Computed values

1. quartz (SiO2) in P3221, (C_{O}–Cu_{i}) defect complex, charge 0, spin 1/2, about C1 symmetry, nucleus: O with 2 Si at 1.60 to 1.65 Å, 2.79 Å from the atom with the most spin: hybrid DFT (HSE06) principal component of A(¹⁷O) with the smallest absolute value -6.16 MHz, ¹⁷O principal hyperfine coupling constant (middle by magnitude) -6.59 MHz, ¹⁷O HFC principal value A_ii (greatest in magnitude) -12.4 MHz, core-polarisation term of the isotropic ¹⁷O HFCC 1.17 MHz
2. monoclinic HfO2, point defect Fe_{i}, charge +2, spin 2, about Ci symmetry, nucleus: O with 1 Fe at 1.98 Å and 3 Hf at 2.11 to 2.21 Å, 1.98 Å from the atom with the most spin, mean of 2 alike: hybrid DFT (HSE06) principal component of A(¹⁷O) with the smallest absolute value -6.40 MHz, ¹⁷O principal hyperfine coupling constant (middle by magnitude) -8.47 MHz, ¹⁷O HFC principal value A_ii (greatest in magnitude) -14.3 MHz, core-polarisation term of the isotropic ¹⁷O HFCC 2.56 MHz
3. InGaZnO4 in P2/m, point defect P_{O}, Ga and Zn ordered in rows, charge 0, spin 1/2, on the O site with 2 Ga and 2 Zn at a mean 2.03 Å, about Cs symmetry, nucleus: O with 1 Ga at 1.84 Å and 2 Zn at 1.95 to 1.98 Å, 2.87 Å from the atom with the most spin, mean of 2 alike: hybrid DFT (HSE06) (remark: this charge is never the stable one) principal component of A(¹⁷O) with the smallest absolute value -36.5 MHz, ¹⁷O principal hyperfine coupling constant (middle by magnitude) -36.7 MHz, ¹⁷O HFC principal value A_ii (greatest in magnitude) -73.3 MHz, core-polarisation term of the isotropic ¹⁷O HFCC 9.64 MHz
4. α-Al2O3 in R-3c, C on Al's site next to a vacancy of Al, charge +2, spin 2, about C1 symmetry, nucleus: O with 4 Al at 1.87 to 1.99 Å, 6.24 Å from the atom with the most spin: hybrid DFT (HSE06) (remark: the ground state is unsure) principal component of A(¹⁷O) with the smallest absolute value -0.80 MHz, ¹⁷O principal hyperfine coupling constant (middle by magnitude) -0.82 MHz, ¹⁷O HFC principal value A_ii (greatest in magnitude) -18.4 MHz, core-polarisation term of the isotropic ¹⁷O HFCC 4.79 MHz